Formula  System  Method  Remark  Result
β-Si3N4(0001) with 6.0 NH2 and 6.0 NH per nm²  etch step (*N)2SiF2 + HF(g) + MeOH(g) → (*N)SiF3 + *NH + CH3OH(g) (HF breaking the Si-N back bond, with MeOH as the proton's relay; once the site has reacted with 1 HF; the site also has a dative bond to *NH2), 1.50 nm² cell  RPBE//r2SCAN+rVV10  not checked against measurements; other bonds change too  overall reaction energy at the best site identified (reactants and products both separated) -1.34 eV
elementary step BH2OC(CH3)(CHC(CH3)(O))(ads) → acac(ads) + BH2(ads) on the Mo(110) surface  acac: acetylacetonate  optB88-vdW//rev-vdW-DF2  not checked against measurements  reaction energy at infinite separation of the adsorbed species -0.48 eV
the reaction NiO* → Ni* + O* on Ni(111)  -  r2SCAN+rVV10//rev-vdW-DF2  this method puts whole depositions too far uphill  reaction energy at infinite separation of the adsorbed species -0.05 eV
amorphous HfO2 with 6.7 OH per nm²  reaction [C4H4N]* + HfCp(NMe2)3 → NMe2* + [C4H4N]Hf(C5H5)(NMe2)2 (HfCp(NMe2)3 = (cyclopentadienyl)tris(dimethylamido)hafnium) at a full inhibitor layer of pyrrole (bound by pyrrole + OH* → C4H4N* + H2O; 3.3 per nm²), less one molecule per cell,, 1.19 nm² cell  r2SCAN+rVV10  not checked against measurements; one patch of a glass that a learned potential made  energy of the adsorbed products relative to the separated reactants -1.20 eV; ΔE_rxn (separated reactants → separated products) -0.05 eV
CCHO* + O* → CCO* + OH* step on the (211) surface of Ir  -  optB88-vdW//rev-vdW-DF2  not checked against measurements  reaction energy at infinite separation of the adsorbed species 0.11 eV
dissociation of adsorbed SiH3CH3 into adsorbed SiH2CH3 and an adsorbed H atom on Si-terminated PtSi(011) (axes b < a < c)  -  optB88-vdW//rev-vdW-DF2  not checked against measurements  reaction energy at infinite separation of the adsorbed species -1.30 eV
Al(CH3)F2* → AlF2* + CH3* on Al-terminated Al3Ta(110)  -  rev-vdW-DF2  this method puts whole depositions too far uphill  reaction energy at infinite separation of the adsorbed species 0.86 eV
*CH2NH2 → *CH2NH + *H over Co(0001)  -  RPBE//rev-vdW-DF2  not checked against measurements  reaction energy at infinite separation of the adsorbed species -0.12 eV
H-covered AlN(0001)  reaction GaCH3(g) + H* → GaH(CH3)* (insertion in a surface bond) at a surface Al atom, H on three top atoms in four, 1.00 nm² cell  HSE06-D3(BJ)//r2SCAN+rVV10  not checked against measurements; other bonds change too  energy of reaction, from isolated reactants to product -2.94 eV
loss of one H from BH2OC(CH3)(CHC(CH3)(O))* to form BHOC(CH3)(CHC(CH3)(O))* and H* on rhodium (211)  -  rev-vdW-DF2  not checked against measurements; a bond is so stretched that an adsorbate may be little more than its pieces  reaction energy at infinite separation of the adsorbed species -0.24 eV
loss of one F atom from adsorbed SiFI to the surface, forming SiI* and F*, on Si-terminated WSi2(112) in the tetragonal phase  -  RPBE//rev-vdW-DF2  not checked against measurements  reaction energy at infinite separation of the adsorbed species -0.41 eV
bare Ru(0001) slab  reaction Ru(chd)(CO)3 → Ru(chd)(CO)2* + CO* (Ru(chd)(CO)3 = tricarbonyl(1,3-cyclohexadiene)ruthenium) at a full inhibitor layer of ethanol (bound by EtOH → C2H5O* + ½ H2; 5.7 per nm²), 1.57 nm² cell  r2SCAN+rVV10  not checked against measurements; a spectator ligand has slipped on or left its metal; the inhibitors move aside, over an unknown barrier  energy of the adsorbed products relative to the separated reactants -2.06 eV
H2O2* → 2 OH* on Cu(111)  -  optB88-vdW//rev-vdW-DF2  not checked against measurements  reaction energy at infinite separation of the adsorbed species -3.26 eV
otherwise H-saturated Si(001)(2×1)  reaction Cl* + H* → HCl(g) (recombinative desorption) at facing atoms of two dimer rows (Ge-Cl and Ge-H), 2.36 nm² cell  rev-vdW-DF2//r2SCAN+rVV10  not checked against measurements; a state with two lone dangling bonds may have a lower, spin-polarized form  reaction energy to the separated products 2.34 eV
the reaction chain-C6* → 2 CCC* on Al/Ni-terminated NiAl(110)  chain-C6: a chain of bare carbon atoms  RPBE//rev-vdW-DF2  not checked against measurements  reaction energy at infinite separation of the adsorbed species 0.95 eV
pristine (100) surface of TiN  reaction [C4H7O]* + Ru(tmm)(CO)3 → [C4H7O]Ru(tmm)(CO)2* + CO (Ru(tmm)(CO)3 = tricarbonyl(trimethylenemethane)ruthenium) at a full inhibitor layer of butanal (bound by butanal → C4H7O* + ½ H2; 5.6 per nm²), 1.78 nm² cell  optB88-vdW//r2SCAN+rVV10  not checked against measurements; the separated products may be too high  ΔE_rxn (separated reactants → separated products) 2.11 eV
(2×1)-reconstructed Si(100) carrying one H on every dimer atom  etch step H(g) → H (on the site's own Si), with the surface's Ge-Si parted (the first reaction of H• near the Si-Si dimer bond of (*Ge)(*Si)(*SiH)SiH; Ge in place of one of the site's Si neighbours), 1.18 nm² cell  HSE06-D3(BJ)//r2SCAN+rVV10  not checked against measurements  reaction energy referenced to the separated reactants -1.04 eV
the reaction Hf(NH3)Cl4* → Hf(NH2)Cl4* + H* on Hf/N-terminated HfN(100)  -  rev-vdW-DF2  this method puts whole depositions too far uphill; the program warned about an electronic state  reaction energy at infinite separation of the adsorbed species -0.52 eV
the reaction NH2* → NH* + H* on Al-terminated θ-CuAl2(001)  -  RPBE//rev-vdW-DF2  not checked against measurements  reaction energy at infinite separation of the adsorbed species -0.14 eV
surface step CH3OH(ads) → CH3(ads) + OH(ads) on CsCl-structured RuSi(110) with mixed Ru/Si termination  -  optB88-vdW//rev-vdW-DF2  not checked against measurements  reaction energy at infinite separation of the adsorbed species -0.51 eV
NbCl* + H* → Nb* + HCl* on NbSi2 (10-12), Si-terminated surface  -  RPBE//rev-vdW-DF2  this method puts whole depositions too far uphill; the surface itself rearranges  reaction energy at infinite separation of the adsorbed species 2.38 eV
the reaction cyclo[C(CHCH2)CHCHCHCH]* → cyclo[C(CHCH)CHCHCHCH]* + H* on Al/Co-terminated CoAl(110)  -  RPBE//rev-vdW-DF2  not checked against measurements  reaction energy at infinite separation of the adsorbed species -0.15 eV
bare amorphous Al2O3 surface  reaction SiMe3(NMe2) → SiC4H12N* + CH3* (SiMe3(NMe2) = (dimethylamino)trimethylsilane), 1.11 nm² cell  ωB97M-V//r2SCAN+rVV10  not checked against measurements; one patch of a glass that a learned potential made  energy of the adsorbed products relative to the separated reactants -2.65 eV
CCCC* → CCC* + C* on Al-terminated Al3Ti(110)  -  rev-vdW-DF2  not checked against measurements  reaction energy at infinite separation of the adsorbed species -0.61 eV
Langmuir–Hinshelwood step Ti(C2H5)(CH3)Cl2* + H* → Ti(CH3)Cl2* + C2H6* on the Al-terminated (110) face of γ-TiAl  -  r2SCAN+rVV10//rev-vdW-DF2  this method puts whole depositions too far uphill; the energy of spin polarization is rev-vdW-DF2's; the slab's lower magnetic state isn't used  reaction energy at infinite separation of the adsorbed species 0.28 eV
SrTiO3 glass  reaction Sr-O + H2O → Sr-OH + H-O of one molecule with one Sr-O bond, at one 2.41 Å bond picked for a low product, with the attacked Sr bonded to 7 O, and the leaving O to 1 Ti and 3 Sr at angles of 98°, 112° and 116° to the bond  PBE0-D3(BJ) on r2SCAN+rVV10 geometries  the same calculation in r2SCAN+rVV10 missed its lab check on reaction energies; a learned potential made the glass; other bonds change too; the search is unsure in glasses with a metal; the attacked bond doesn't fully break  net reaction energy E_rxn (reference: molecule in vacuum and empty glass matrix, negative values favorable) -1.26 eV
methylated amorphous SiO2 (a model of SiOCH), with 2.8 Si-CH3 and 1.4 OH per nm²  reaction MeSH → SMe* + H* (by S-H scission, opening one of the surface's Si-O bonds; MeSH = methanethiol), 1.45 nm² cell  optB88-vdW//r2SCAN+rVV10  not checked against measurements; one patch of a glass that a learned potential made; the slab may have a lower form  energy of the adsorbed products relative to the separated reactants -0.23 eV
amorphous Ta2O5 with 4.7 OH per nm²  reaction O-H* + HfCp2Me2 → O-Hf(C5H5)2Me* + CH4 (HfCp2Me2 = bis(cyclopentadienyl)dimethylhafnium), 1.27 nm² cell  optB88-vdW//r2SCAN+rVV10  not checked against measurements; one patch of a glass that a learned potential made; the slab has a lower form  energy of the adsorbed products relative to the separated reactants -3.31 eV; ΔE_rxn (separated reactants → separated products) -3.01 eV; energy cost of desorbing the volatile by-product 0.30 eV
decomposition of chemisorbed or physisorbed CH3C(C)NC to surface-bound CH2C(C)NC and H on Co/Si-terminated CoSi(100)  -  rev-vdW-DF2  not checked against measurements  reaction energy at infinite separation of the adsorbed species 0.30 eV
amorphous TiO2 with 4.1 OH per nm²  reaction HfCp(NMe2)3 → Hf(C5H5)(NMe2)2* + NMe2* (HfCp(NMe2)3 = (cyclopentadienyl)tris(dimethylamido)hafnium), 1.46 nm² cell  rev-vdW-DF2//r2SCAN+rVV10  not checked against measurements; one patch of a glass that a learned potential made  energy of the adsorbed products relative to the separated reactants -1.71 eV
MoNI2* → MoNI* + I* on the Mo/N-terminated β-Mo2N(001) surface  -  rev-vdW-DF2  this method puts whole depositions too far uphill  reaction energy at infinite separation of the adsorbed species -0.56 eV
the reaction NO* → N* + O* on Al/Rh-terminated RhAl(110)  -  optB88-vdW//rev-vdW-DF2  not checked against measurements  reaction energy at infinite separation of the adsorbed species -2.43 eV